Computed values

formula  symmetry  system  functional  remark  result
barium carbodiimide  No. 140  -  r2SCAN+rVV10  -  E_ST(h⁺) 0.23 eV; STH level depth 0.81 eV
BaCu2O4  Cmmm  -  r2SCAN+rVV10  -  calculated density 5.09 g cm⁻³; ΔE vs. competing phases -59 meV atom⁻¹; cohesive energy (E_coh) 4.60 eV atom⁻¹
NiZn3(010)  No. 8  treated as non-magnetic  DFT (r2SCAN)  -  surface energy per unit area 1.45 J/m^2
Ho2OCl3  No. 12  -  r2SCAN+rVV10  -  V/N 21.2 Å^3/atom
MgRhP  Pnma  (001) surface  DFT (r2SCAN)  -  surface energy per unit area 1.14 J/m^2
Ba2NiPtO6  No. 166  -  r2SCAN+U  -  calculated density 7.60 g cm⁻³; ΔE vs. competing phases 56 meV atom⁻¹; density of states at the Fermi level 0.49 per eV per atom
RbKMgSnS4  No. 23  -  DFT (r2SCAN)  -  ΔH_f -1.23 eV atom⁻¹
Ba6RuPo2  Fm-3m  (331) surface  r2SCAN+rVV10  -  E_vac − E_F 2.40 eV
Co2Ge3SbO12  No. 35  -  r2SCAN+U  -  ΔH_f -1.56 eV atom⁻¹
BeSnAs2  No. 33  -  DFT (r2SCAN)  -  ΔH_f -0.24 eV atom⁻¹
LiY8Cu3P4O8  No. 186  -  DFT (r2SCAN)  -  net magnetization 0.00 μB/atom
Ca16Hf15TeO48  P1  -  hybrid DFT (HSE06)  -  computed E_g (with SOC) 5.17 eV
Ni2Te(001)  No. 129  -  RPBE  -  E_ads of CO (RPBE) -1.18 eV
Ca3V2H4Si2O8  I-42d  -  DFT (r2SCAN)  -  calculated density 3.14 g cm⁻³; ΔE vs. competing phases 67 meV atom⁻¹; cohesive energy (E_coh) 5.31 eV atom⁻¹
orthorhombic perovskite scandium orthoaluminate  -  -  SCAN  -  net magnetization 0.00 μB/atom
PtAu2  No. 164  face: (0 0 1)  r2SCAN+rVV10  46% if the elements aren't told apart  Wulff area ratio A_{hkl}/A_total for the dominant form 28 %
Sc12Hf11WN24  No. 164  -  DFT (r2SCAN)  -  shear modulus 183 GPa; Young's modulus 440 GPa
Sr2Ho3Ir4Ge10  No. 127  -  DFT (r2SCAN)  -  V/N 19.8 Å^3/atom
Ba3Cu2In2O5Se2  I4/mmm  -  DFT (r2SCAN)  -  incompressibility 84 GPa
Ho2Mn2O7  No. 4  -  r2SCAN+U  -  calculated density 7.66 g cm⁻³; ΔE vs. competing phases 55 meV atom⁻¹
ZnGaAlTeSe3  No. 1  -  r2SCAN+rVV10  -  V/N 25.4 Å^3/atom
sodium orthotantalate  No. 12  elements: metals  DFT (r2SCAN)  -  minimum site-exchange energy of two unlike atoms 2.38 eV
CaAlGeN3  Cc  (010) surface  HSE06, as a correction to r2SCAN  -  HSE06 ionisation potential (IP) 5.74 eV; depth of the HSE06 conduction band minimum below the vacuum level 1.10 eV
Ba6Cu4Sc3InO10S4(113)  No. 38  -  DFT (r2SCAN)  -  surface energy per unit area 0.81 J/m^2
Sr7ZnIr16O48(001)  No. 8  -  DFT (r2SCAN)  -  surface energy per unit area 0.64 J/m^2
Gd7TiV7SiO32(100)  No. 42  -  DFT (r2SCAN)  -  surface energy per unit area 0.58 J/m^2
Ruddlesden-Popper Ba2SnO4  I4/mmm  -  DFT (r2SCAN)  -  incompressibility 110 GPa
Sc12AlSe16  No. 217  face: (1 0 0)  r2SCAN, with faces that a learned potential relaxed and DFT didn't  -  formation energy of a 5 nm nanoparticle from MLIP-relaxed slabs (no DFT relaxation) -1.733 eV atom⁻¹
Bi2S3  R-3m  -  HSE06+D3  -  net magnetization 0.00 μB/atom
Yb2NiCdSn2  No. 26  -  DFT (r2SCAN)  -  calculated density 9.16 g cm⁻³; ΔE vs. competing phases 47 meV atom⁻¹; cohesive energy (E_coh) 3.25 eV atom⁻¹; density of states at the Fermi level 0.83 per eV per atom
germanium  No. 12  -  hybrid DFT (HSE06)  -  computed E_gap 0.00 eV
Cs11Sb3O13  Pm  -  hybrid DFT (HSE06)  -  computed minimum vertical gap between the valence and conduction bands 1.96 eV